Crystal  Case  Method  Remark  Result
the reaction NH3* → NH2* + H* on Rh(211) precovered with 1.7 hfac per nm²  1.78 nm² cell, hfac: hexafluoroacetylacetonate  rev-vdW-DF2  the layer has a lower arrangement that the search missed; the search may have missed a lower arrangement of the layer  N-H distance in the transition state (breaking bond) 1.45 Å; magnitude of the transition state's imaginary frequency (rigid slab) 1094 cm-1; net Bader charge on the adsorbate in the transition state 0.02 e; zero-point correction to the forward barrier -0.18 eV
reaction NH* → H* + N* on Al-terminated D023-ZrAl3(110)  -  rev-vdW-DF2  -  N-H distance in the transition state (breaking bond) 1.60 Å; magnitude of the transition state's imaginary frequency (rigid slab) 1296 cm-1; net Bader charge on the adsorbate in the transition state -2.14 e; zero-point correction to the forward barrier -0.18 eV
reaction of adsorbed NH3 with adsorbed I to give adsorbed NH2 and adsorbed HI on Mo(110) pre-covered with 6.2 I atoms per nm²  1.12 nm² of surface per periodic cell  rev-vdW-DF2  the barrier may be too high, as the path starts above the reactants' lowest state  N-H distance in the transition state (breaking bond) 1.49 Å; H-I distance in the transition state (forming bond) 1.81 Å; magnitude of the transition state's imaginary frequency (rigid slab) 678 cm-1; net Bader charge on the adsorbate in the transition state -0.58 e; zero-point correction to the forward barrier -0.19 eV
splitting of surface-bound Mo(NH3)(PF3)4 into surface-bound Mo(NH2)(PF3)4 and one hydrogen adatom on the (001) face of beta-Mo2N terminated by molybdenum and nitrogen  -  rev-vdW-DF2  -  N-H distance in the transition state (breaking bond) 1.32 Å; magnitude of the transition state's imaginary frequency (rigid slab) 1108 cm-1; net Bader charge on the adsorbate in the transition state -1.07 e; zero-point correction to the forward barrier -0.18 eV